First-principles data

adsorbed AlF3 on Al-terminated Ni2Al3(10-11) by rev-vdW-DF2 => shortest bond from adsorbate Al to surface Al 2.52 Å, shortest bond from adsorbate F to surface Al 1.88 Å, longest Al-F bond length within the adsorbate 1.86 Å
Al(CH3CH(CH2)CH3)2(EtCp) adsorbed on Al-terminated NiAl(100) by rev-vdW-DF2 (remark: a bond is so stretched that an adsorbate may be little more than its pieces; an adsorbate's ring lies on the surface, and has nearly left its metal; some starts fell apart, so it may be short-lived) => shortest bond from adsorbate Al to surface Al 2.63 Å, shortest bond from adsorbate C to surface Al 2.03 Å, longest C-C bond length within the adsorbate 1.57 Å, longest Al-C bond length within the adsorbate 2.01 Å